Calculated properties

## YRh4Ge2 (#136), ruthenium substitutional on rhodium, 1/16 substitution
HSE results
electronic density of states near the Fermi level (within about 0.4 eV): 0.421 states/eV per atom

## Cu4Ni (#87)
DFT-LDA results
electronic density of states near the Fermi level (within about 0.4 eV): 0.491 states/eV per atom

## Zr5Sb3Se (#193), neutral selenium self-interstitial, 36-atom supercell
BLYP results
electronic density of states near the Fermi level (within about 0.4 eV): 0.592 states/eV per atom

## Au3Ag2In3 (C2/m), Pb substituting for In (next to 4 Ag and 6 Au), 1 in 9
r²SCAN results
electronic density of states near the Fermi level (within about 0.4 eV): 0.292 states/eV per atom

## epsilon-TiO, niobium substitutional on titanium (3-fold site), 1/18 substitution
HSE03 results
remark: doubtful: the average over energy may be far from the value at the Fermi level itself, and can even change the other way
electronic density of states near the Fermi level (within about 0.4 eV): 0.241 states/eV per atom

## CaLaAuZn (F-43m)
WC results
electronic density of states near the Fermi level (within about 0.4 eV): 0.681 states/eV per atom

## Sc4SbTe3 (#65), bismuth substitutional on antimony, 1/4 substitution
GGA-PBEsol results
electronic density of states near the Fermi level (within about 0.4 eV): 0.657 states/eV per atom

## La8Ge5Bi (#82), neutral missing lanthanum atom (10-fold site), 28-atom supercell
r²SCAN+SOC results
remark: doubtful: the average over energy may be far from the value at the Fermi level itself, and can even change the other way
electronic density of states near the Fermi level (within about 0.4 eV): 0.489 states/eV per atom

## PtPdSi2 (Pmc21)
SCAN results
electronic density of states near the Fermi level (within about 0.4 eV): 0.235 states/eV per atom

## AgCu3 (#166), lithium substitutional on silver, 25% Li substitution
r²SCAN results
electronic density of states near the Fermi level (within about 0.4 eV): 0.282 states/eV per atom

## Mg3La4 (#65)
HSE results
electronic density of states near the Fermi level (within about 0.4 eV): 1.156 states/eV per atom

## SrPd6Si4 (P-6m2), Ag substituting for Pd (12-fold site), 1 in 18
r²SCAN results
electronic density of states near the Fermi level (within about 0.4 eV): 0.370 states/eV per atom